PdHg2KBr8 [P-1, #2] by r²SCAN+rVV10 => electron density-of-states effective mass 3.7 m₀, effective density of states for electrons at room temperature 1.8e+20 per cm³, separation between the lowest conduction band and the next one of the same spin 0.11 eV, effective mass of a hole (m*h) 5.3 m₀, mdh* 7.4 m₀, effective density of states at the valence band edge at room temperature 5.1e+20 per cm³
NpBr3 [P63/m, #176] by r²SCAN+rVV10 => electron density-of-states effective mass 30 m₀, effective density of states for electrons at room temperature 4.2e+21 per cm³, separation between the lowest conduction band and the next one of the same spin 0.00 eV, effective mass of a hole (m*h) 38 m₀, mdh* 24 m₀, effective density of states at the valence band edge at room temperature 3e+21 per cm³
C5H9BCl3CuNO3 [Cc, #9] by r²SCAN+rVV10 => electron density-of-states effective mass 19 m₀, effective density of states for electrons at room temperature 2.1e+21 per cm³, separation between the lowest conduction band and the next one of the same spin 0.00 eV, effective mass of a hole (m*h) 3.5 m₀, mdh* 5.1 m₀, effective density of states at the valence band edge at room temperature 2.9e+20 per cm³
C8H4Br6 [C2/c, #15] by r²SCAN+rVV10 => electron density-of-states effective mass 5.8 m₀, effective density of states for electrons at room temperature 3.5e+20 per cm³, energy separation between the two lowest conduction bands 0.00 eV, effective mass of a hole (m*h) 3.9 m₀, mdh* 4.0 m₀, effective density of states at the valence band edge at room temperature 2e+20 per cm³